Simulation summary

DFT-LDA run on zirconium diphosphide [#191] (remark: doubtful) finished: mean Fermi speed = 6.589 10⁵ m/s